DFT results

r2SCAN on HSE06 geometries gives a v_Ga-Sn_Ga pair in GaAs (gallium(III) arsenide) (charge 0, spin 1, about Cs symmetry, nucleus: As with 4 Ga at 2.45 to 2.47 Å, 7.87 Å from the atom with the most spin, mean of 2 alike) (remark: probably depends on the cell's size; the isotropic part lacks core polarization; in a test radical the isotropic part was over 25% off the all-electron value) an isotropic part of the ⁷⁵As hyperfine interaction of 7.59 MHz and an axial hyperfine interaction parameter b for ⁷⁵As (where A∥ = a + 2b) of 8.25 MHz.